First-principles data

Formula, Space group, System, Theory, Remark, "Minimum principal component of the elastic dipole tensor, charge state -1, Fermi level at the valence band maximum (positive for expansion) [eV]", "Intermediate principal component of the defect elastic dipole in charge state -1, Fermi energy at the valence-band maximum, positive for a defect that expands the host [eV]", "P1 in the -1 charge state for EF = Ev (elastic dipole principal values ordered P1 ≥ P2 ≥ P3, positive for dilatation of the crystal) [eV]"
monoclinic HfO2, P21/c, "S on O's site next to Ti on Hf's site, in its lowest form at each charge", DFT (r2SCAN), the supercell may bias an open shell's anisotropy; not checked against measurements, 0.5, 14.3, 17.4